Calculated properties

[r2SCAN meta-GGA] Th in Im-3m: optical dielectric constant (real part, 633 nm) = -20, ε″(633 nm) = 26
[r2SCAN meta-GGA] orthorhombic B6Dy2Ni3 in Cmmm, #65: unscreened Drude plasma frequency ħω_p = 3.31 eV, minimum unscreened plasma energy over polarizations = 2.77 eV, lowest bulk plasmon energy = 18.56 eV, localised surface plasmon Q factor (−ε1/ε2) for 633 nm light = 0.29, total solar absorptance of an opaque surface = 43 %, visible light transmittance of a 10 nm film = 30 %